crystal & space group & case & method & remark & result \\
\hline
Pt₃Al & I4/mcm & - & AM05+SOC & - & density of states within about 0.4 eV of the Fermi level 0.530 states/eV per atom \\
Hg₃STe₂ (100) & Imm2 & 4.5 Å film & DFT-LDA & - & electron affinity 3.8 eV \\
Pd₅Ni₇ & C2/m & - & MACE-MPA-0 (machine-learned potential) & - & volume 13 Å³/atom \\
Ta₃Mo₄ (0001) & R3̄m & 19.5 Å film & DFT (PBEsol) & - & surface energy 3.8 J/m2 \\
Mn₃Ga₂Al₂ (100) & C2/m & 8.1 Å film & DFT-LDA & - & density of states within about 0.2 eV of the Fermi level 0.721 states/eV per atom; spin polarisation near the Fermi level -37.86 %; largest spin moment on one atom 3.606 μB \\
plattnerite (lead dioxide) & - & (110) surface plane, 7.1 Å film & DFT (r2SCAN) & - & mean distance to the nearest neighbour 2.126 Å; distance between the film's outermost nuclei 6.660 Å; shortest distance between two atoms 2.095 Å \\
Re₂SSeTe₂ & - & Po atom occupying a S lattice site in a sheet, 1 in 6 & HISS & doubtful: the cell isn't fully relaxed & ionization energy 5.7 eV \\
stannite-type Cu₂HgGeS₄ & - & Mo atom occupying a Hg lattice site, 1 in 4 & hybrid DFT (HSE06) & doubtful: the moment doesn't fit the electron count, so bands are partly filled on this k-mesh & net spin moment of the cell 2.25 μB; largest spin moment on one atom 1.616 μB \\
Ti₃TaNb₂Ru₆ & P3̄m1 & - & DFT (r2SCAN) & - & energy of formation -0.6 eV/atom \\
CsCl-type ruthenium monosilicide & - & Nb atom occupying a Si lattice site, 1 in 16 & DFT (PBEsol) & - & density of states within about 0.4 eV of the Fermi level 0.253 states/eV per atom \\
Hf₃ZrW₂Si₆C₁₂ & P31m & - & DFT (PBEsol) & - & energy of formation 0.0 eV/atom \\
MgIr2O6 & P42/mnm & (001) surface, 9.3 Å film & DFT (r2SCAN) & - & mean distance to the nearest neighbour 1.874 Å; distance between the film's outermost nuclei 8.790 Å; shortest distance between two atoms 1.772 Å \\
NiCuAl₄ (101̄0) & P3̄m1 & 9.8 Å film & HSE03 & - & calculated band gap 0.0 eV \\
hexagonal ZrP & P63/mmc & S substituting for P (site 1 of 2), 1 in 16 & DFT (r2SCAN) & - & density of states within about 0.4 eV of the Fermi level 0.316 states/eV per atom \\
La2Pd3AgP4 & P-4m2 & - & hybrid DFT (HSE06) & - & bulk modulus 122 GPa \\
Cs₂Te₃ & Cmc2₁ & - & DFT (PBEsol) & - & volume 43 Å³/atom \\
Si₂S₃Se & Cm & As atom occupying a S lattice site (site 2 of 3), 1 in 24 & r2SCAN+D3(BJ) & - & calculated gap between filled and empty levels 1.066 eV \\
La₂FePdO₆ (112̄0) & R3̄ & 8.5 Å film & DFT (r2SCAN) & not the ground state & calculated band gap 0.3 eV \\
CaRh2GaGe & I4mm & Si substituting for Ga, 1 in 5 & DFT (r2SCAN) & - & lattice constant a 4.174 Å; lattice constant c 10.23 Å; mean distance from the doped site to its 5 nearest neighbours 2.404 Å; change in volume per atom -0.897 % \\
KAuI₄ (potassium tetraiodoaurate) & P2₁/c & (001) surface plane, 20.3 Å film & HISS & doubtful: it includes the strain energy of another functional's geometry & surface energy 0.1 J/m2 \\
Ti₃Si₂ & P4/mbm & - & DFT (r2SCAN) & - & energy of formation -0.8 eV/atom \\
BaNiSb (001) & P2₁3 & 6.8 Å film & hybrid DFT (HSE06) & doubtful: it includes the strain energy of another functional's geometry & surface energy 0.5 J/m2 \\
β-diniobium carbide & P3̄1m & In atom occupying a Nb lattice site, 1 in 18 & SCAN+rVV10 & - & density of states within about 0.4 eV of the Fermi level 0.447 states/eV per atom \\
WCo4NiSi9 & R3m & neutral Ni interstitial, 45-atom cell & DFT (PBEsol) & - & density of states within about 0.4 eV of the Fermi level 0.333 states/eV per atom \\